r2SCAN meta-GGA gives H3 Si1 Th2 (space group P-3m1) a magnetic moment of 0.00 μB per atom.

r²SCAN+rVV10 gives C1 Ge1 Lu2 (space group P6_3/mmc) a share of sunlight that a flat surface absorbs of 47 %, a plasmonic quality −ε1/ε2 at 633 nm of 0.00, a reflectance at 633 nm of 52 %, a transmittance of daylight through a film 10 nm thick of 32 % and a contrast of the reflectance between polarisations at 633 nm of 21 points.

r2SCAN meta-GGA predicts that Li1 O3 W1 (space group Pm-3m) has a density of 6.89 g/cm³, an energy above competing phases of 131 meV/atom, a cohesive energy of 5.81 eV/atom and a states at Fermi level of 0.19 per eV per atom.

GGA-PBEsol gives Co1 In1 Sc2 (space group P4/mmm) a formation energy of -0.45 eV per atom.

HSE06 hybrid DFT gives cubic perovskite BaTiO3 a magnetic moment of 0.00 μB per atom.

r²SCAN+rVV10 gives Br1 Ga2 I1 (space group Amm2) a density of 4.51 g/cm³, an energy above competing phases of 0 meV/atom and a cohesive energy of 2.75 eV/atom.

r²SCAN+rVV10 gives TlICl (space group I4/mmm) a highest vibration at the zone centre, without the longitudinal shift of 188 cm⁻¹, a strongest Raman line between 150 and 450 cm⁻¹ of 167 cm⁻¹, a scattering efficiency of the strongest Raman line between 150 and 450 cm⁻¹ of 6656.0 10⁻⁹ per cm and steradian, a scattering efficiency of all the Raman lines between 150 and 450 cm⁻¹, longitudinal ones aside of 12782.1 10⁻⁹ per cm and steradian and a share of the strongest Raman line between 150 and 450 cm⁻¹ in the area of all above 50 cm⁻¹, longitudinal ones aside of 46 %.

r²SCAN+rVV10 gives Cl2 I3 K1 (space group Cmcm) a lowest optical vibration at Γ of -15 cm⁻¹ and a highest vibration at Γ, with the longitudinal shift of 260 cm⁻¹.

PET-OMAD predicts that Nb1 Os1 Sb1 (space group F-43m) has a rise of pressure for each kelvin at fixed volume and 300 K by a learned potential of 3.40 MPa/K.

r2SCAN meta-GGA predicts that Ca2Al2O5 (space group Ima2) has a magnetic moment of 0.00 μB per atom.

HSE06 hybrid DFT gives C1 F1 N2 Sc1 (space group C2/c) a magnetic moment of 0.00 μB per atom.

r2SCAN meta-GGA gives Au1 Cs3 O1 (space group P6_3/mmc) (remark: without LO-TO splitting) a highest zone-center phonon of 324 cm⁻¹.